Simulation summary

In₃Al₃P₅Bi (Cm, No. 8) by r2SCAN+D4 -> average volume per atom 24.5 Å³ per atom
ZnBAlS₄ (I-4, No. 82) by HSE06 -> calculated smallest direct gap 4.116 eV